According to SevenNet-l3i5 (machine-learned potential), hexagonal Mn₃S₂Te [P6₃mc] has a lowest optical phonon at the zone centre (negative if imaginary) of 23.81 cm⁻¹.